Computed values

HISS predicts that YNi4Cu (space group F-43m, cubic) has a mean density of states in a window of roughly ±0.2 eV centred on EF of 0.411 states/eV per atom.
PBEsol predicts that cubic Laves phase CaRh2 has a mean density of states in a window of roughly ±0.2 eV centred on EF of 1.097 states/eV per atom.
HISS+SOC gives MgAgCu2 (space group I4/mmm) a mean density of states in a window of roughly ±0.2 eV centred on EF of 0.233 states/eV per atom and an average vF of 14.94 10⁵ m/s.
WC predicts that SrAu2 (space group Fd-3m, cubic) has a mean density of states in a window of roughly ±0.2 eV centred on EF of 0.671 states/eV per atom.
optB86b-vdW gives Sn4GeSi3 (space group R3m) (remark: doubtful) a mean density of states in a window of roughly ±0.2 eV centred on EF of 0.211 states/eV per atom.
N12 gives vanadium(IV) selenide (VSe2) (space group P4_2/mnm, tetragonal) a mean density of states in a window of roughly ±0.2 eV centred on EF of 0.908 states/eV per atom, a spin polarization around the Fermi energy of 11.88 % and a maximum site-projected spin moment of 0.207 Bohr magnetons.
mBEEF gives infinite-layer SrCuO2 (space group P4/mmm) (+2.25% uniaxial strain along [100], other dimensions held) a mean density of states in a window of roughly ±0.2 eV centred on EF of 0.185 states/eV per atom, an average vF of 6.651 10⁵ m/s, a total energy per atom referenced to zero strain of 3.828 meV per atom and an axial stress under uniaxial loading (tensile positive) of 5.242 GPa.
AM05 gives Ca2Mg3Al (space group R-3m, rhombohedral) a mean density of states in a window of roughly ±0.2 eV centred on EF of 0.631 states/eV per atom.
LDA predicts that YSc3In4 (space group I4/mmm) has a mean density of states in a window of roughly ±0.2 eV centred on EF of 0.939 states/eV per atom.
HSE06 predicts that La2MnCoSi6 (space group Amm2) has a mean density of states in a window of roughly ±0.2 eV centred on EF of 0.256 states/eV per atom.
PBEsol predicts that Sc4As3Te (space group Cmmm, orthorhombic) has a mean density of states in a window of roughly ±0.2 eV centred on EF of 0.276 states/eV per atom, a Hill-averaged shear modulus GH of 55.95 GPa, a Young's modulus E in the Hill approximation of 138.4 GPa, a Poisson's ratio (Voigt–Reuss–Hill average) of 0.236, a longitudinal sound velocity vl (polycrystalline) of 5.538 km s⁻¹ and a vt (polycrystal) of 3.254 km s⁻¹.
PBEsol gives Ni2B (space group I4/mcm) (-1% biaxial strain in the (001) plane) a mean density of states in a window of roughly ±0.2 eV centred on EF of 0.579 states/eV per atom, a total energy per atom referenced to zero strain of 2.657 meV per atom and a mean in-plane normal stress in the tension-positive convention of -5.221 GPa.
r²SCAN gives Hf3ZrN2 (space group Amm2) a mean density of states in a window of roughly ±0.2 eV centred on EF of 0.390 states/eV per atom.
HSE06 predicts that YMn2Ga2C (space group P4/mmm, tetragonal) (-1% strain applied along the [100] axis) has a mean density of states in a window of roughly ±0.2 eV centred on EF of 0.308 states/eV per atom, a spin polarization around the Fermi energy of -4.30 %, a maximum site-projected spin moment of 3.269 Bohr magnetons, a total energy per atom referenced to zero strain of 0.789 meV per atom and an axial stress under uniaxial loading (tensile positive) of -1.862 GPa.
r²SCAN predicts that CaNi2SiAs (space group I4mm, tetragonal) has a mean density of states in a window of roughly ±0.2 eV centred on EF of 0.609 states/eV per atom, a Drude ħω_p (rms average over x, y and z) of 4.368 eV, a Drude plasma frequency for light polarized in the basal plane of 4.144 eV, a c-axis Drude plasma frequency of 4.784 eV, a bulk resistivity × MFP, directional mean of 12.38 10⁻¹⁶ Ω m² and an in-plane ρ0 × λ (⊥ c) of 12.79 10⁻¹⁶ Ω m².
r2SCAN+rVV10 predicts that SrLaAg2Sb2 (space group P-3m1, trigonal) (at the lattice parameters of SrLaPd2Sb2) has a mean density of states in a window of roughly ±0.2 eV centred on EF of 0.338 states/eV per atom.
r²SCAN gives Pd2AuZn3 (space group P4/mmm, tetragonal) (+1% biaxial strain parallel to (001)) a mean density of states in a window of roughly ±0.2 eV centred on EF of 0.303 states/eV per atom, a total energy per atom referenced to zero strain of 0.937 meV per atom and a mean in-plane normal stress in the tension-positive convention of 0.975 GPa.
HSE06 predicts that Ti3TaAl4 (space group C2, monoclinic) (remark: doubtful: the average over energy may be far from the value at the Fermi level itself, and can even change the other way) has a mean density of states in a window of roughly ±0.2 eV centred on EF of 0.505 states/eV per atom.
optB88-vdW gives Mg3Y3PdSi2 (space group P-62m, hexagonal) a mean density of states in a window of roughly ±0.2 eV centred on EF of 0.416 states/eV per atom.
r²SCAN gives CaPtAgGe2 (space group F222, orthorhombic) (at the lattice parameters of SrPtAgGe2) a mean density of states in a window of roughly ±0.2 eV centred on EF of 0.446 states/eV per atom.
AM05 gives Hf4ZrRh (space group P4/mmm, tetragonal) a mean density of states in a window of roughly ±0.2 eV centred on EF of 1.028 states/eV per atom.
HSE06 gives CoW (space group Pm-3m, cubic) (remark: not the ground state) a mean density of states in a window of roughly ±0.2 eV centred on EF of 0.440 states/eV per atom, a spin polarization around the Fermi energy of 1.39 % and a maximum site-projected spin moment of 2.021 Bohr magnetons.
AM05 predicts that Ti2In2N (space group R-3m, rhombohedral) has a mean density of states in a window of roughly ±0.2 eV centred on EF of 0.532 states/eV per atom.
WC gives TiNbGaAl (space group Pmmm) a mean density of states in a window of roughly ±0.2 eV centred on EF of 0.574 states/eV per atom and an average vF of 4.694 10⁵ m/s.
LDA predicts that HfZr2Pt3Sn3 (space group Amm2, orthorhombic) has a mean density of states in a window of roughly ±0.2 eV centred on EF of 0.548 states/eV per atom.
PBEsol predicts that TiCuAu (space group I4mm) has a mean density of states in a window of roughly ±0.2 eV centred on EF of 0.638 states/eV per atom, an average vF of 1.880 10⁵ m/s, a spin polarization around the Fermi energy of 12.16 %, an elastic constant C11 of 178.8 GPa, an elastic constant C12 of 180.4 GPa and an elastic constant C13 of 125.0 GPa.
WC predicts that Sc4AgAl3 (space group Pmmm, orthorhombic) has a mean density of states in a window of roughly ±0.2 eV centred on EF of 0.710 states/eV per atom.
HISS gives Ba2AgCu (space group R3m, rhombohedral) (-3% biaxial strain parallel to (11-20)) a mean density of states in a window of roughly ±0.2 eV centred on EF of 0.599 states/eV per atom, an average vF of 4.375 10⁵ m/s, a total energy per atom referenced to zero strain of 6.811 meV per atom and a mean in-plane normal stress in the tension-positive convention of -0.953 GPa.
HSE06 predicts that MgAg4Zn2Ga (space group P4/mmm, tetragonal) (at the lattice parameters of MgPd4Zn2Ga) has a mean density of states in a window of roughly ±0.2 eV centred on EF of 0.184 states/eV per atom.
r²SCAN gives Co2NbSi2 (space group I4/mmm, tetragonal) ((100) in-plane biaxial strain of +2.4%, no out-of-plane cell relaxation) a mean density of states in a window of roughly ±0.2 eV centred on EF of 0.475 states/eV per atom, a total energy per atom referenced to zero strain of 22.20 meV per atom and a mean in-plane normal stress in the tension-positive convention of 11.12 GPa.
PBEsol predicts that LaNi4Sn (space group Cmmm, orthorhombic) has a mean density of states in a window of roughly ±0.2 eV centred on EF of 0.753 states/eV per atom, a Hill-averaged shear modulus GH of 55.81 GPa, a Young's modulus E in the Hill approximation of 147.5 GPa, a Poisson's ratio (Voigt–Reuss–Hill average) of 0.322, a longitudinal sound velocity vl (polycrystalline) of 4.915 km s⁻¹ and a vt (polycrystal) of 2.520 km s⁻¹.
r2SCAN-L gives Ti2VB6 (space group P6/mmm, hexagonal) a mean density of states in a window of roughly ±0.2 eV centred on EF of 0.283 states/eV per atom.